Computed values

formula  space group  case  method  remark  result
triclinic Ag₂Te₂S  P1̄  bismuth substituting for tellurium (next to 3 Ag and 1 Te), 1/12 substitution  r²SCAN  -  a-axis length 4.348 Å; b-axis length 7.244 Å; unit cell dimension c 8.979 Å; ⟨d⟩ from the doped site to its 4 NNs 2.895 Å; ΔV_atom/V_atom 0.222 %
orthorhombic TaW₃Se₈  Pmm2  neutral antisite tantalum on the tungsten sublattice (site 3 of 3), 24-atom supercell, elemental reference states  r²SCAN+D3(BJ)  -  defect formation energy -0.85 eV
tetragonal Y₂Pd₅Si₂  P4/mmm  zinc substituting for silicon, 1/8 substitution  PBEsol  -  average DOS within approximately ±0.4 eV of the Fermi level 0.377 states/eV per atom
trigonal TlCdAsBr₆  P312  neutral bromine self-interstitial, 27-atom supercell, elemental reference states  HSE06  doubtful: it includes the strain energy of another functional's geometry  defect formation energy 1.40 eV
orthorhombic MgZnTe₂  Pna2₁  (100) face, 11.4 Å thick layer  vdW-DF3-opt2  -  CBM depth below vacuum 3.70 eV
monoclinic LiSr₂Fe₂N₃  C2/c  -  LDA  -  maximum local spin moment 2.108 μ_B
monoclinic Fe₅Pt₅Pd₂  C2/m  (100) face, 18.1 Å thick layer  PBEsol  -  work function Φ 4.88 eV
tetragonal TiVNi₂Ge₄  I4/mmm  -  r²SCAN  -  average DOS within approximately ±0.4 eV of the Fermi level 0.649 states/eV per atom
monoclinic Hf₄ZrTi₃O₄  Cm  -  vdW-DF3-opt2  -  average DOS within approximately ±0.4 eV of the Fermi level 0.356 states/eV per atom
RbTlS  P3m1  (11-20) surface, 8.6 Å film  BLYP+D3  doubtful: it includes the strain energy of another functional's geometry  E_surf 0.38 J/m^2
tetragonal La₂Pd₄As₃P  P4̄m2  gold substituting for palladium (site 1 of 3), 1/16 substitution  PET-MAD-S 1.6 (machine-learned potential)  -  substitution energy E_sub 0.79 eV
tetragonal Sr₈Sb₅Te  I4̄  calcium substituting for strontium (site 1 of 2), 1/16 substitution  r²SCAN+SOC  -  average DOS within approximately ±0.4 eV of the Fermi level 0.506 states/eV per atom
IrNi2Sb6  P-31m  (10-10) surface, 11.5 Å film  r²SCAN  -  work function Φ 4.62 eV
monoclinic GeBiTe₃  P2₁/m  -  rVV10  -  formation energy -0.11 eV/atom
hexagonal Nb₂CrFe₃  P6₃/mmc  -  PBEsol  -  net magnetic moment μ 0.28 μB per atom
monoclinic Na₂AcYS₄  P2/m  arsenic substituting for sulfur (next to 2 Ac, 3 Na and 1 Y), 1/16 substitution  r²SCAN  -  total magnetic moment per cell 1 μ_B